Simulation summary

Cd2Hg2ZnSe5 in I-4m2 (under uniaxial strain of +2% in the [001] direction) was studied in GGA-PBEsol, where its calculated bandgap energy equals 0.00 eV.
Zr4S2Se5Te in P3m1 ((0001) plane strained biaxially by +1.5%, remaining dimensions unchanged) was studied in r2SCAN+rVV10 (remark: doubtful), where its N(E) within ~0.4 eV of E_F equals 0.214 states/eV per atom.